r2SCAN+rVV10 run on Bi2Ba (space group Cmcm) finished: density = 8.37 g/cm³, energy above competing phases = 31 meV/atom, cohesive energy = 3.23 eV/atom, states at Fermi level = 0.24 per eV per atom
r2SCAN+rVV10 run on ScSbTe (space group P4/nmm) finished: volume = 25.2 Å³/atom
r2SCAN+rVV10 with independent particles and HSE06's gap, at long wavelengths run on BaNa2K2P2 (space group R-3m) finished: long-wave birefringence by independent particles = 0.031, long-wave refractive index by independent particles = 2.57
r2SCAN, for one domain at 0 K run on NaHoTi2O6 (space group Pm) finished: size of the longitudinal piezoelectric coefficient d along c = 12.4 pC/N